First-principles data

We ran DD-r²SCAN on N on O's site in rhombohedral LaAlO3 [R-3c] (net spin 0 μB at charge +3 and 1 μB at charge +2, in a metastable form at charge +3) (remark: one charge is never the lowest (negative U)) and found that its mass-weighted lattice relaxation ΔQ between the +3 and +2 charge states is 7.24 amu^½ Å and its peak atomic displacement for the +3/+2 charge-state pair is 1.16 Å.

When a silicon-on-nitrogen antisite neighboring boron replacing silicon (SiN–BSi) in β-trisilicon tetranitride (charge +1, spin 1/2, on the N site with 3 Si at a mean 1.73 Å, about C1 symmetry, nucleus: Si with 3 N at 1.71 to 1.72 Å and 1 Si at 2.21 Å, 2.21 Å from the atom with the most spin) is calculated with r²SCAN on HSE06 geometries (remark: the isotropic part lacks core polarization), the Fermi-contact hyperfine coupling a for silicon-29 is -24.3 MHz and the silicon-29 dipolar hyperfine coupling constant (A∥ − A_iso)/2 is -4.12 MHz.

We ran DFT-r2SCAN on the cubic trinickel silicide (100) surface [Pm-3m] (Cu3Au-type structure, slab thickness 17.3 Å, 1×1 relaxed cell, spacing at the cut 1.73 Å, terminations Ni+Si and Ni, Si atom 1.61 Å deep below the top atom of the Ni-terminated surface) (remark: r2SCAN probably overstates the clean faces' magnetism) and found that its outward displacement from the ideal bulk position is 0.05 Å, its in-plane displacement from the bulk position is 0.00 Å, its Bader charge is 0.59 e, its d_min(Si-Ni) is 2.362 Å and its atomic magnetic moment is 0.01 μ_B.

When dissolved Os in cubic ruthenium monoaluminide [Pm-3m] (Δμi ≤ 0 and vacancy E_f ≥ 0 as the only bounds on the rich limits, no limits from other compounds) is calculated with DFT-r2SCAN (remark: this method missed its lab check; this route is in doubt), the equilibrium activation energy for diffusion by the Al vacancy mechanism, relative to its most stable site (Ru-rich limit) is 6.19 eV and the equilibrium activation energy for diffusion by the Al vacancy mechanism, relative to its most stable site (Al-rich limit) is 10.46 eV.

When a Si dangling bond (backed by three N) with P in place of the Si near the interface of SiO2 on Si3N4 (model 2) (a-Si3N4 side of interface 1, d = 2.3 Å) is calculated with HISS (remark: one site in one model; not checked against measurements), the passivation reaction energy (negative if exothermic) exchanging atoms with black P and Si (Fermi level at mid-gap of amorphous Si3N4) is 0.27 eV.

We ran transition-state theory on r²SCAN+rVV10 on the reaction NMe2* → NMe* + CH3* (ligand's decomposition on a metal; following HNMe2 → NMe2* + H) on adsorbate-free Co(0001) (0.84 nm² slab cell) (remark: not checked against measurements) and found that its decadic logarithm of the kinetic constant for passing over the barrier, k in s⁻¹, at 100 °C is -5.0, its decadic logarithm of the kinetic constant for passing over the barrier, k in s⁻¹, at 200 °C is -1.1, its decadic logarithm of the kinetic constant for passing over the barrier, k in s⁻¹, at 300 °C is 1.4 and its decadic logarithm of the kinetic constant for passing over the barrier, k in s⁻¹, at 400 °C is 3.2.

When a recoiling In atom in cubic indium(III) phosphide [F-43m] (primary knock-on atom with 4 bonds to phosphorus, 0 K simulation cell of 144 atoms, launched roughly 3° off [111] and 3° from head-on toward a bonded neighbor, launch line passing 0.1 Å from the phosphorus atom 2.5 Å ahead) is calculated with r²SCAN molecular dynamics (remark: not checked against measurements; from the kinematics of one head-on collision with a free atom), the threshold Xe ion energy for any lasting displacement damage is 11.5 eV and the minimum incident electron energy to transfer the threshold displacement energy (any surviving defect) is 422 keV.

We ran ωB97X-D3(BJ) on gaseous Fe(dmbd)(CO)3 (name: tricarbonyl(2,3-dimethylbutadiene)iron) and found that its shortest Fe–C bond length (central atom to ligand) is 1.782 Å, its longest Fe–C distance from the central atom to a ligand is 2.061 Å, its narrowest C–Fe–C angle is 93 deg, its widest angle at iron between two Fe–C bonds is 102 deg, its smallest C-Fe-dmbd angle is 115 degrees and its largest C-Fe-dmbd angle is 120 degrees.

We ran DFT-r2SCAN on an O atom (bonded to 1 In and 2 Ga; 3.40 Å from the defect) at an O vacancy (charge +2; the missing O was bonded to 1 In and 2 Ga; nearest metals Ga at 2.0 Å, Ga at 2.1 Å, In at 2.2 Å, Ga at 3.3 Å and Ga at 3.5 Å) in amorphous In-Ga oxide (In:Ga = 1:2) (remark: not checked against measurements; a learned potential made the glass; without the cell's charged background, about 0.2 eV higher per unit of positive charge; with the core hole its sign may differ) and found that its initial-state ΔBE(O 1s) vs. the O mean in the defect-free film is 0.24 eV and its change in the atom's initial-state O 1s binding energy on introducing the defect is 0.70 eV.

When rutile TiO2 with 1 Er for Ti and 1 Ta for Ti in 16 formula units (lowest arrangement found, stress-free, space group Cm, the ideal rutile cell's axes a ≤ b) is calculated with r²SCAN+rVV10 (remark: not checked against measurements; the rutile cell can't hold a distortion that may lower it; functionals disagree on how polar it is; undoped rutile TiO2 comes out much too soft; includes local shifts around the defects), the average polar displacement of Ti along a is 0.003 Å, the avg. Ti polar shift ∥ b is 0.003 Å and the mean polar off-centring of titanium along the c axis is 0.041 Å.

When an isolated W adatom on Cu(111) whose top layer contains Ga at a fraction of 1/4 is calculated with DFT-PBEsol (remark: not checked against measurements; functionals disagree on its spin; the added element's arrangement is assumed), the lowest-barrier direction's hop activation energy is 0.182 eV and the E_exch, barrier for swapping with a top-layer atom is 0.583 eV.

We ran harmonic transition-state theory on RPBE//rev-vdW-DF2 on the reaction Ru(acac)2(CO)2* + H* → Ru(acac)(CO)2* + Hacac* on Ru(10-15) (Hacac: acetylacetone (enol), acac: acetylacetonate) (remark: a lower path, on which other bonds change too, may exist; the barrier may be far too high, as the path may not begin at the reactant's lowest pose; only an estimate, as no saddle converged) and found that its log10 of the forward reaction rate per site in s⁻¹ at unit coverages and 200 °C is 2.8, its log10 of the forward reaction rate per site in s⁻¹ at unit coverages and 300 °C is 4.9 and its log10 of the forward reaction rate per site in s⁻¹ at unit coverages and 400 °C is 6.4.

We ran HSE06 on r²SCAN geometries on a Zn atom (bonded to 4 O; to 3 O without the defect; 2.50 Å from the defect) at interstitial H (charge +1; as a hydroxyl; nearest metals Ga at 2.4 Å, Zn at 2.5 Å, Zn at 2.5 Å, Ga at 2.6 Å and Ga at 2.8 Å) in amorphous gallium zinc oxide with an atomic Ga:Zn ratio of 5:1 (remark: such values missed their lab check; a learned potential made the glass) and found that its nuclear quadrupole coupling constant C_Q of ⁶⁷Zn is 25.2 MHz.

We ran PBEsol on HSE06 geometries on an aluminum vacancy neighboring sulfur replacing nitrogen (VAl–SN) in aluminium nitride (charge +1, spin 3/2, about Cs symmetry, nucleus: Al with 4 N at 1.87 to 1.88 Å, 1.88 Å from the atom with the most spin, mean of 2 alike) (remark: the ground state is unsure; the isotropic part lacks core polarization) and found that its isotropic hyperfine parameter a for ²⁷Al is -7.69 MHz and its ²⁷Al anisotropic hyperfine constant b (A∥ = a + 2b) is 0.41 MHz.

We ran PBEsol on r²SCAN+rVV10 geometries on a shorted capacitor of wurtzite AlN (0001) between WSi2(110) electrodes (8 cation planes thick, tetragonal WSi2 strained to fit the film, abrupt single-domain model, polarized from bottom to top, with one N moved from the film's outermost layer into the electrode at the top interface, one per 75 Å², neutral cell) (remark: not checked against measurements; an electrode reconstructed) and found that its energy to transfer that N atom into the electrode is 4.08 eV.

When Ge on Si's site next to Zr on Si's site in α-quartz SiO2 [P3221] (charge -1, spin 1/2, about C1 symmetry, nucleus: O with 2 Si at 1.61 to 1.62 Å, 3.2 Å from the atom with the most spin) is calculated with DFT-HSE06 (remark: a lower, rearranged state exists), the smallest-magnitude principal value of the ¹⁷O hyperfine tensor is -8.25 MHz, the oxygen-17 hyperfine interaction tensor eigenvalue with the middle absolute value is -8.31 MHz, the ¹⁷O HFC principal value Aii (greatest in magnitude) is -11.7 MHz and the A_iso^core(¹⁷O) is 0.55 MHz.

When an In atom (with a share of the trapped electrons; neighbours O at 2.09, 2.11 and 2.15 Å; nearest metal In at 2.78 Å; 4.36 Å from the defect) at interstitial H (charge -1; as a hydroxyl; nearest metals Zn at 2.2 Å, In at 2.3 Å, In at 2.6 Å, In at 2.8 Å and In at 3.4 Å) in amorphous indium zinc oxide with an atomic In:Zn ratio of 5:1 is calculated with HSE06 on r²SCAN geometries (remark: such values missed their lab check, which had only other elements; a learned potential made the glass; it may ionize in a larger cell; metals trap two of the electrons, and in HSE06 such forms are almost never as stable as charge +1; the sign means little, as η is near 1), the ¹¹⁵In NMR quadrupolar coupling parameter C_Q is 218 MHz and the electric-field-gradient (EFG) asymmetry η is 0.89.

When Nb on Hf's site next to interstitial O in monoclinic HfO2 [P21/c] (charge -2, spin 1/2, about C1 symmetry, nucleus: Hf with 7 O at 2.04 to 2.24 Å, 4.14 Å from the atom with the most spin) is calculated with DFT-HSE06, the Voronoi spin population of the atom is 0.002 electrons and the atomic d spin population ρd (PAW sphere) is 0.002 electrons.

We ran DFT-PBEsol on Pca2₁ Hf0.5Zr0.5O2 with Al on 12.5% and Mo on 6.25% of the cation sites (stress-free, one Hf13Zr13Al4Mo2O64 SQS, homogeneous ferroelectric reversal, oxygen shifting across the cation planes via the Pbcm phase) (remark: the same calculation in r2SCAN+rVV10 missed its lab check; real films switch at far lower fields) and found that its intrinsic coercive field from max. dE/dP along the path, forward switching is 15.3 MV/cm and its Ec,int from the path's maximum slope, backward direction is 15.8 MV/cm.

We ran DFT-HSE06 on Li on Ga's site in GaAl3P4 [P-43m] (an ordered alloy) and found that its lowest charge state that is stable is -2 e.

When an extra Nb atom in hydrogenated amorphous silicon nitride (SiN:H) with 20% H (charge 0, mean over cells' lowest sites) is calculated with DFT-r2SCAN (remark: the glass is a bond-switching model), the atoms-in-molecules (AIM) charge on Nb is 1.84 e and the net spin magnetization is 1 μ_B.

When a native oxygen interstitial neighboring hafnium replacing aluminum (O_i–Hf_Al) in α-aluminium oxide (charge -1, atom: Hf with 7 O at 1.98 to 2.23 Å, part of the defect) is calculated with r²SCAN ΔSCF (remark: such values missed their lab check, which had only other elements; the frozen core may make Hf's shifts 10 to 20% too large), the Hf 4f BE shift referenced to the hafnium-on-aluminum defect with charge +1 is -1.71 eV, the Hf 4f BE shift due to initial-state effects, relative to the Hf-on-Al defect at q = +1 is -1.60 eV and the core-hole screening contribution to the Hf 4f binding-energy shift with respect to substitutional Hf_Al with charge +1 is -0.11 eV.

When adsorbed atomic C on Al/Sc-terminated, (111)-oriented Al3Sc predosed with N to a coverage of 13.8 × 10¹⁴ atoms/cm² (simulation cell of 1.16 nm² in the surface plane) is calculated with optB88-vdW//rev-vdW-DF2 (remark: the same calculation in rev-vdW-DF2 missed its lab check on clean surfaces; the surface itself rearranges; the layer rearranges into a higher form than its reference, and a lower one may exist; an adsorbed atom has sunk below the surface; an adsorbed state may be short-lived; the layer has a lower arrangement that the search missed; the layer is metastable; the clean surface was searched harder than the layer), the change in E_ads with respect to the pristine surface (positive = less strongly bound) is 1.32 eV.

When the reaction IrCl(CO)3* → IrCl(CO)2* + CO* on Si-terminated IrSi(011) (axes b < a < c) precovered with 7.6 CH3 per nm² (simulation cell of 1.57 nm² in the surface plane) is calculated with r²SCAN+rVV10//rev-vdW-DF2 (remark: the same calculation in rev-vdW-DF2 missed its lab check on clean surfaces' barriers; the layer rearranges into a higher form than its reference, and a lower one may exist; any barrier to entering the layer is left out), the energy of the activated complex relative to the reactant in the gas phase is -0.09 eV.